{"formula": "clean Ru(0001) surface", "case": "reaction C3H8ClSi* + H2O → SiMe3Cl + OH* at a full inhibitor layer of chlorotrimethylsilane (bound by SiMe3Cl → SiC3H8Cl* + ½ H2; 1.9 per nm²), 1.57 nm² of surface per supercell", "xc": "RPBE//r²SCAN+rVV10", "remark": "r2SCAN+rVV10 missed its lab check on layers' densities and losses; a barrierless path may exist; other bonds change too; some of the layer's molecules broke further as it was packed; the reference surface relaxed to a lower form; the surface rearranged as it relaxed", "largest barrier from any local minimum along the path [eV]": 0.51}
{"formula": "bare Cu(111)", "case": "reaction CH3O3S* → CH3O2S* + O* at a full inhibitor layer of methanesulfonic acid (bound by MeSO3H → CH3SO3* + ½ H2; 5.4 per nm²), 1.48 nm² cell", "xc": "optB88-vdW//r²SCAN+rVV10", "remark": "r2SCAN+rVV10 missed its lab check on layers' densities and losses; other bonds change too", "largest barrier from any local minimum along the path [eV]": 1.56}
{"formula": "2×1-reconstructed Si(100) with both atoms of each dimer terminated by one H apiece", "case": "reaction Si-H* + MoO2Cl2 → Si-MoO2Cl* + HCl (with one of its O inserted into a bond of the surface), 1.18 nm² of surface per supercell", "xc": "HSE06-D3(BJ)//r²SCAN+rVV10 with a ωB97M-V cluster correction", "remark": "r2SCAN+rVV10 missed its lab check on barriers; a spin crossing wasn't calculated; a structure isn't fully relaxed; other bonds change too; the saddle may be that of another motion", "largest barrier from any local minimum along the path [eV]": 0.85}